Simulation summary

Cs₃RhF₆ in #148, neutral vacant Cs site (site 1 of 2), 30-atom cell, from the pure elements by r2SCAN => formation energy E_f 3.94 eV
ordered Hg₀.₅Zn₀.₅Se₀.₅Te₀.₅ in #31, (100) slab, 8.5 Å film by N12-SX => calculated energy gap 1.87 eV